Within SevenNet-l3i5 (machine-learned potential), rhombohedral Li2TaSbO6 (space group R-3, rhombohedral) is found to have a formation energy from the elements of -2.18 eV per atom. LiPt2 (space group Fd-3m) was studied in DFT-PBE, where its formation energy from the elements equals -0.43 eV per atom.